Q: What does r²SCAN give for Rb₂PdSe₂ in Immm?
A: The static dielectric constant is 8.9.

Q: What does r²SCAN give for Ca₂SeF₂ in P-3m1?
A: The static dielectric constant is 9.2.

Q: What does GGA-PBEsol give for RbGaSbH in P3m1 (remark: doubtful: two programs disagree under PBEsol)?
A: The static dielectric constant is 12.5.

Task: estimate the r²SCAN result for Si₃P₄ in P31c (remark: doubtful).
Answer: static dielectric constant 13.9

Q: What does r2SCAN+D3(BJ) give for Ruddlesden–Popper Cs₃Cd₂Cl₇?
A: The static dielectric constant is 7.6.

Q: What does N12 give for Rb2AgAsF6 in Fm-3m?
A: The static dielectric constant is 16.4.

Q: What does GGA-PBEsol give for YSF in Pnma (-3% (001) biaxial strain, out-of-plane dimension fixed)?
A: The static dielectric constant is 11.3.

Q: What does GGA-PBEsol give for K₂ZnGeCl₆ in R3?
A: The static dielectric constant is 6.4.

Task: estimate the LDA result for MgCN2 in I-4m2.
Answer: static dielectric constant 5.7

Task: estimate the r²SCAN result for LiCa₂AgI₆ in R3.
Answer: static dielectric constant 10.1

Task: estimate the GGA-PBEsol result for SrThBr6 in R-3 (-2% biaxial strain in the (0001) plane).
Answer: static dielectric constant 8.3

Q: What does r²SCAN give for Au₂HPS₄ in P1 ((001) biaxial strain, ε = +2%)?
A: The static dielectric constant is 5.3.

Q: What does GGA-PBEsol give for NaLi₂AgHfS₄ in P-42m?
A: The static dielectric constant is 6.3.

Task: estimate the r²SCAN result for ScAlO₃ in P2₁/m (+3% (100) biaxial strain, out-of-plane dimension fixed).
Answer: static dielectric constant 11.5

Task: estimate the GGA-PBEsol result for LiSn2Br5 in P1.
Answer: static dielectric constant 22.3

Q: What does GGA-PBEsol give for ordered LiIn₀.₅Al₀.₅SSe in C2?
A: The static dielectric constant is 8.0.

Q: What does GGA-PBEsol give for Li₂AgBiBr₆ in R3 (+3% (0001) biaxial strain, out-of-plane dimension fixed)?
A: The static dielectric constant is 17.7.

Experiment gives ZrO2 (P42/nmc) a static permittivity of 26 (tetragonal, ceramic, 298 K, at 100 kHz).
Q: What does r²SCAN give for ZrO₂ in P4₂/nmc?
A: The static dielectric constant is 55.9.

Q: What does r²SCAN give for ordered In₀.₄Sc₀.₂Al₀.₄N in R3m (with the lattice vectors of In₂GaAl₂N₅)?
A: The static dielectric constant is 10.1.

Task: estimate the r²SCAN result for Zn₃ZrTi₂N₆ in P31m.
Answer: static dielectric constant 126.3

Task: estimate the GGA-PBEsol result for BaSrAl2Ga2O8 in P-3 (-0.5% biaxial strain in the (0001) plane).
Answer: static dielectric constant 18.5

Task: estimate the r²SCAN result for NaZn2GaO4 in I-42m.
Answer: static dielectric constant 7.4

Task: estimate the r²SCAN result for ordered Cd₀.₅Zn₀.₅S in R3m.
Answer: static dielectric constant 9.1

Q: What does GGA-PBEsol give for PNO in I212121 (-1.6% uniaxial strain along [100])?
A: The static dielectric constant is 6.4.

Task: estimate the GGA-PBEsol result for ordered Zr₀.₅Ti₁.₅N₂O in Amm2 (remark: doubtful: it relaxed to a cell whose proportions differ from the given one's by over 8%).
Answer: static dielectric constant 27.9

Q: What does GGA-PBEsol give for KAlS2 in P-4m2?
A: The static dielectric constant is 6.7.

Q: What does r²SCAN give for Sc₂PbTiO₆ in R3 (+3.6% (0001) biaxial strain, out-of-plane dimension fixed)?
A: The static dielectric constant is 45.2.

Q: What does GGA-PBEsol give for ordered Al₀.₇₅In₀.₂₅As₀.₂₅Sb₀.₇₅ in Cm (remark: doubtful)?
A: The static dielectric constant is 14.5.

Task: estimate the r2SCAN+D4 result for CuBiS₂ in R-3m.
Answer: static dielectric constant 31.4

Task: estimate the GGA-PBEsol result for Ac₂O₂Se in P-3m1.
Answer: static dielectric constant 14.6

Task: estimate the GGA-PBEsol result for HfSn₂SiO₈ in Cmm2.
Answer: static dielectric constant 15.0

Q: What does r²SCAN give for YGaAl₃N₅ in Imm2 ((100) biaxial strain, ε = +1%)?
A: The static dielectric constant is 10.4.